Calculated properties

BSE on r2SCAN gives PHF2 [P2_1/m, No. 11] a linear dichroism of the P K edge of 1.718 Mb and a depth of the P K edge's first peak under the conduction band by the Bethe-Salpeter equation of 4.8 eV.